H₆SiC₂P₂O₆ (space group R3̄, rhombohedral) | r2SCAN+rVV10 | volume per atom: 10 Å3/atom
La₂IrI₂ (space group R3̄m, rhombohedral) | r2SCAN | volume per atom: 36 Å3/atom